First-principles data

CH4 adsorbed on Al/Ni-terminated NiAl(110) precovered with 8.5 CH3 per nm², 0.94 nm² cell by optB88-vdW//rev-vdW-DF2 (remark: the same calculation in rev-vdW-DF2 missed its lab check on clean surfaces) -> adsorption energy, with more negative values meaning stronger binding -0.18 eV, change in adsorption energy relative to the clean surface (positive = weaker binding) -0.04 eV
Au [Fm-3m], interstitial F, in the lowest form on its migration path by RPBE (remark: the same calculation in PBEsol missed its lab check) -> trace of the relaxation volume tensor 21.2 Å3
stack of HfO2 on In-terminated InP(001), interface 2, the lower cation-terminated (001) face of InP against HfO2 by TASK (remark: one small model of the interface; the same calculation in HSE06 missed its lab check) -> valence band offset, E_VBM(InP) − E_VBM(a-HfO₂) 1.13 eV, E_CBM(a-HfO₂) − E_CBM(InP) 2.40 eV
α-cristobalite SiO₂(101) with 4.9 Q3 silanols (single Si-OH) per nm², reaction O-MoCl4* + HCOOH → O-MoCl3(O2CH)* + HCl (co-reactant's ligand exchange; following O-H* + MoCl5 → O-MoCl4* + HCl; the grafted Mo is bonded to one O of the surface), 1.63 nm² slab cell by HSE06-D3(BJ)//r²SCAN+rVV10 (remark: not checked against measurements; includes a rearrangement after desorption) -> E_des (product) 0.12 eV
bare Ru(0001) versus amorphous SiO2 with 4.1 OH per nm², initial uptake of bis(diethylamino)silane after the inhibitor aniline (100 Pa; a layer with a one-molecule gap in each cell wherever it stays), precursor at 10 Pa by transition-state theory on r²SCAN+rVV10 (no better than guessing on published processes) (remark: this method missed its lab check on sticking probabilities; first steps on ideal surfaces, not a film's selectivity; one patch of a glass that a learned potential made; the reference surface relaxed to a lower form; the slab has a lower form; this approach missed its lab check on selectivity; uptake on Ru(0001) is rough) -> base-10 logarithm of the uptake rate on Ru(0001) relative to SiO₂ at 150 °C 0.3, base-10 logarithm of the uptake rate on Ru(0001) relative to SiO₂ at 250 °C 1.5, base-10 logarithm of the uptake rate on Ru(0001) relative to SiO₂ at 350 °C 2.6
Al impurity at the (10-13) symmetric tilt boundary with [1-210] tilt axis in hexagonal close-packed Ru, solute coverage of one atom per 0.67 nm² by RPBE (remark: only its sign in r2SCAN was checked against measurements) -> ΔW_sep per solute atom (Rice-Wang), solute at the most stable site of either fracture surface, negative for embrittlement -0.60 eV
otherwise clean Si(001)-2×1, strained by +1.5% in its plane, reaction H* + H* → H2(g) (recombinative desorption) at the two atoms of one dimer (Si-H and Si-H), 2.44 nm² cell by transition-state theory on HSE06-D3(BJ)//r²SCAN+rVV10 (remark: r2SCAN+rVV10 missed its lab check on barriers) -> log10 of the rate constant in s⁻¹ at 400 °C -4.3, log10 of the rate constant in s⁻¹ at 600 °C -0.2, log10 of the rate constant in s⁻¹ at 800 °C 2.4, log10 of the rate constant in s⁻¹ at 1000 °C 4.1
ferroelectric t-PbTiO₃(001) (P4mm) between (001)-oriented platinum plates with no voltage across them, 17 cation planes thick, ending in PbO, fcc Pt strained to fit the film, abrupt single-domain model, with Sr in place of all the outermost cations at its top interface, polarized toward the top interface, planes counted from the interface that the polarization points away from by r²SCAN+rVV10 (remark: not checked against measurements) -> layer-resolved density of states at EF for cation layer 7 7.5e-06 per eV per cation, layer-resolved density of states at EF for cation layer 8 1.2e-05 per eV per cation, layer-resolved density of states at EF for cation layer 9 3.8e-06 per eV per cation, layer-resolved density of states at EF for cation layer 10 1.1e-05 per eV per cation, layer-resolved density of states at EF for cation layer 11 3e-05 per eV per cation, layer-resolved density of states at EF for cation layer 12 0.00078 per eV per cation
adlayer of iPr-dad on Al/Co-terminated CoAl(110), 1.6 nm² cell, iPr-dad: 1,4-diisopropyl-1,4-diazabutadiene by r²SCAN+rVV10//rev-vdW-DF2 (remark: not checked against measurements; the slab's lower magnetic state isn't used) -> average binding energy per adsorbate at 0.6 per nm², with negative meaning bound -3.46 eV, average binding energy per adsorbate at 1.3 per nm², with negative meaning bound -3.50 eV, average binding energy per adsorbate at 1.9 per nm², with negative meaning bound -3.16 eV
amorphous mixed oxide of indium, gallium and zinc in the atomic proportions 1:1:4, O atom (of a hydroxyl; neighbours Zn at 2.00 Å (which has 4 O), Zn at 2.03 Å (4 O), Zn at 2.08 Å (6 O); H at 1.002 Å; 1.0 Å from the defect) at interstitial H (charge +1; as a hydroxyl; nearest metals Zn at 2.4 Å, Zn at 2.4 Å, Zn at 2.5 Å, Zn at 2.7 Å and Zn at 2.8 Å) by r²SCAN ΔSCF (remark: a learned potential made the glass; without the cell's charged background, about 0.2 eV higher per unit of positive charge) -> XPS chemical shift ΔEb of the O 1s level relative to its mean in the defect-free film 0.87 eV
monoclinic HfO2 [P21/c], Si on Hf's site next to Si on Hf's site, charge 0, C1 symmetry, local vibrational mode: the highest of 2, mainly a stretch of O-Si by r2SCAN (remark: its lab check passed, but had no case like this) -> harmonic vibrational wavenumber 938 cm⁻¹, harmonic vibrational frequency ω after ²⁸Si-to-³⁰Si isotopic substitution of the defect's two Si atoms 934 cm⁻¹, ω_harm (¹⁶O→¹⁸O, one O at 1.65 Å from defect Si) 900 cm⁻¹
loss of one H atom from adsorbed CH₃NHCHCH₂ to the Co(0001) surface, leaving CH₃NHCCH₂* and H* by harmonic transition-state theory on optB88-vdW//rev-vdW-DF2 (remark: the same calculation in rev-vdW-DF2 missed its lab check on barriers) -> log10(k1/s⁻¹), forward step, T = 200 °C 8.8, log10(k1/s⁻¹), forward step, T = 300 °C 9.7, log10(k1/s⁻¹), forward step, T = 400 °C 10.3, log₁₀(k_−1/s⁻¹), reverse step, per site with θ = 1 for each reacting adsorbate, T = 300 °C 8.5, log10 of the reactive sticking coefficient at 300 °C 0.0
amorphous Ga-Zn-O with Ga:Zn = 1:2, Ga atom (bonded to 4 O; 3.25 Å from the defect) at an O vacancy (charge 0; the missing O was bonded to 1 Ga and 2 Zn; nearest metals Zn at 1.4 Å, Ga at 1.5 Å, Zn at 2.2 Å, Ga at 3.2 Å and Ga at 3.5 Å) by r2SCAN (remark: such values missed their lab check; a learned potential made the glass) -> C_Q (e²qQ/h) of ⁷¹Ga 23.1 MHz, η (EFG) 0.67
amorphous mixed oxide of indium, gallium and zinc in the atomic proportions 1:1:2, O atom (bonded to 4 Zn; 2.63 Å from the defect) at an O vacancy holding one H (charge -1; as H on metal; the missing O was bonded to 1 In, 1 Ga and 2 Zn; nearest metals Zn at 2.0 Å, Ga at 2.0 Å, In at 2.1 Å, Zn at 2.3 Å and Zn at 3.4 Å) by LAK on r²SCAN geometries (remark: such values missed their lab check; a learned potential made the glass; it may ionize in a larger cell; metals trap two of the electrons, and in HSE06 such forms are almost never as stable as charge +1) -> electric quadrupole coupling constant C_Q of the O-17 nucleus 3.43 MHz
gaseous CaBr2, name: calcium dibromide by ωB97M-V//ωB97X-D3(BJ) (remark: not checked against measurements) -> vertical IE 10.12 eV, adiabatic ionisation potential (AIP) 9.16 eV, vertical electron affinity EA_v 0.82 eV, electron affinity (adiabatic) 1.02 eV, vertical detachment energy (VDE) of the anion 1.25 eV
zinc-blende BAs, pair made of As on the B site and interstitial H, lowest formation energy configuration for each q by HSE06 (remark: not checked against measurements) -> (+1/0) thermodynamic transition level above the valence band edge 1.56 eV, pressure coefficient of the (+1/0) transition level relative to the valence band maximum -4 meV/GPa, d[EC − ε(+1/0)]/dP -3 meV/GPa
second saddle point on the path by which water, aided by H₃PO₄, cleaves the Si–N bond of the silicon nitride model compound Si(NH₂)₃-NHSiF₃ in aqueous solution, 3 further explicit waters, etchant at 1 mol/L, associative path; at this point: H transfer by B3LYP-D4/C-PCM -> Si-N bond distance (bond to the leaving group) 1.751 Å, imaginary-mode frequency νi (magnitude) 873 cm⁻¹
Mo [Im-3m], interstitial P, under 1 bar each of PH3 and H2, if no compound forms by PBEsol on rescaled r²SCAN geometries (remark: not checked against measurements) -> log₁₀ solubility of P (P/host atomic ratio) at 100 °C -48.8, log₁₀ solubility of P (P/host atomic ratio) at 400 °C -26.7, log₁₀ solubility of P (P/host atomic ratio) at 800 °C -16.3
formation of HF* and H* from H₂* and F* on the Si-terminated PtSi (011) facet in the b < a < c cell setting by r²SCAN+rVV10//rev-vdW-DF2 (remark: the same calculation in rev-vdW-DF2 missed its lab check) -> E_act vs. separately adsorbed reactants 1.66 eV
H-terminated Si(001)-(2×1) with one subsurface Sb atom directly below the reaction site, reaction H* + H* → H2(g) (recombinative desorption) at neighbouring atoms of two dimers in one row (Si-H and Si-H), 2.36 nm² slab cell by r²SCAN+rVV10 (remark: this method missed its lab check on barriers; its electronic state is in doubt) -> energy barrier 1.55 eV, energy barrier of the reverse surface reaction, from adsorbed products 0.33 eV
hexagonal GaN, Cd replacing Ga, total spin moment of 1 μB in the 0 charge state and 0 μB in the -1 charge state by r2SCAN (remark: such barriers missed their lab check, and real ones can be far lower) -> Eb (Marcus), hole capture, q = -1 0.00 eV
monoclinic Ga₂O₃, pair made of Ti replacing Ga and a Ga monovacancy, charge 0, spin 1, on the Ga site with 4 O at a mean 1.84 Å and the Ga site with 4 O at a mean 1.84 Å, about C2h symmetry, nucleus: Ti with 6 O at 1.96 to 1.97 Å, part of the defect, 3.71 Å from the atom with the most spin by HSE06 (remark: not checked against measurements; the sign means little, as η is near 1) -> e²qQ/h of ⁴⁷Ti -19.8 MHz, quadrupole asymmetry parameter 0.97
hexagonal La₂O₃ [#164], diffusion of La-site Ti via La vacancies, path: the lowest for long-range travel within one plane, charge -2 by HSE06 (remark: not checked against measurements) -> lowest eigenvalue of the saddle-point elastic dipole tensor relative to the orientation-averaged ground state (positive for lattice expansion) 5.6 eV, middle eigenvalue of ΔP = P_saddle − ⟨P_ground state⟩, with ⟨ ⟩ the average over orientations (positive for lattice expansion) 9.9 eV, largest principal value of the saddle-point elastic dipole tensor relative to the orientationally averaged ground-state dipole tensor (positive for lattice expansion) 23.4 eV
β-Si₃N₄(0001) with 6.0 OH/nm² and 6.0 NH/nm², reaction O-H* + Hf(OiPr)4 → O-Hf(OiPr)3* + iPrOH (Hf(OiPr)4 = tetraisopropoxohafnium), 1.50 nm² periodic slab, gas held at 10 Pa by transition-state theory on optB88-vdW//r²SCAN+rVV10 (remark: not checked against measurements; the slab has a lower form) -> kB T² d ln k_des/dT for the gaseous product at 250 °C 0.81 eV, log10(k_des/s⁻¹) of the gaseous product at 250 °C 10.8
gas-phase dissociative electron attachment e⁻ + GeMeCl2 → GeCl2⁻ + CH3 by r²SCAN-D4//ωB97X-D3(BJ) (remark: not checked against measurements) -> thermodynamic threshold energy at 0 K -0.29 eV
polar orthorhombic (Pca21) HfO2 with La on 6.25% of the cation sites and W on 3.12% of the cation sites, stress-free, one quasi-random Hf29La2WO64 cell, lowest unconstrained path found for polarization reversal in 32 formula units by HSE06 on r²SCAN+rVV10 geometries (remark: not checked against measurements) -> switching barrier Eb 31.7 meV per formula unit
2H-WSe₂, interstitial Ta by r²SCAN+rVV10 with HSE06 band edges (remark: a lower state may be missing; spin-orbit coupling matters here, and is left out; less sure for a partly filled d or f shell; a charge may not be stable) -> (+3/+2) thermodynamic transition level above the valence band edge 0.04 eV, (+3/+2) thermodynamic transition level below the conduction band edge 1.46 eV, (0/-2) thermodynamic transition level above the valence band edge 1.32 eV, (0/-2) thermodynamic transition level below the conduction band edge 0.19 eV
the reaction Al(CH3)I2* → Al(CH3)I* + I* on Al-terminated Al3Ti(110) by harmonic transition-state theory on RPBE//rev-vdW-DF2 -> log10(k1/s⁻¹), forward step, T = 200 °C 11.9, log10(k1/s⁻¹), forward step, T = 300 °C 12.0, log10(k1/s⁻¹), forward step, T = 400 °C 12.0, log₁₀(k_−1/s⁻¹), reverse step, per site with θ = 1 for each reacting adsorbate, T = 300 °C 11.3, log10 of the reactive sticking coefficient at 300 °C 0.0
reaction Ti(CH3CH(CH3)O)N* → TiN* + CH3CH(CH3)O* on N/Ti-terminated TiN(100) by RPBE//rev-vdW-DF2 -> activation energy from the adsorbed reactant 1.63 eV
amorphous InGaZnO4 of low density (5.24 g/cm³), O atom (bonded to 2 In, 1 Ga and 1 Zn; 2.97 Å from the defect) at an O vacancy holding two H (charge +2; as one H on metal and a hydroxyl; the missing O was bonded to 2 In and 2 Zn; nearest metals In at 2.0 Å, In at 2.2 Å, Zn at 2.2 Å, Zn at 2.3 Å and Ga at 3.4 Å) by HSE06 on r²SCAN geometries (remark: such values missed their lab check; a learned potential made the glass) -> electric quadrupole coupling constant C_Q of the O-17 nucleus -2.44 MHz
4H-SiC [#186], Si monovacancy, 4H polytype, charge -3, spin 1/2, on the quasi-cubic site of Si, about Cs symmetry, nucleus: C with 4 Si at 1.87 to 1.91 Å, 3.15 Å from the atom with the most spin by DD-PBE0 on HSE06 geometries (remark: rough, as it's sensitive to the k-mesh) -> carbon-13 contact hyperfine coupling -5.40 MHz, b(¹³C) (where A∥ = a + 2b) 2.38 MHz
O-O dimer formed by self-trapped holes (peroxide, defect charge +2) in an amorphous oxide with cation ratio In:Ga:Zn = 2:1:1, localized within a few Å of an O site at the valence band maximum, originally coordinated by Ga, Zn and In at 1.94, 1.95 and 2.06 Å, respectively by r2SCAN (remark: a learned potential made the glass; not checked against measurements, and a related check on crystals missed; one site in one model) -> (+2/0) thermodynamic transition level below the conduction band edge 1.19 eV, (+2/0) thermodynamic transition level above the valence band edge 0.20 eV